Simulation summary

Crystal & Space group & System & Method & Effective polar optical phonon energy [meV] & Longitudinal (P-wave) modulus fed into AMSET [GPa] \\
\hline
Cu$_{2}$MgSnTe$_{4}$ & I-42m & temperature: 300, carriers: electrons, doping: 19 & r²SCAN & 24 & 74 \\
AgCd$_{2}$AlSe$_{4}$ & Pmn2$_{1}$ & temperature: 300, carriers: holes, doping: 19 & r²SCAN & 25 & 76 \\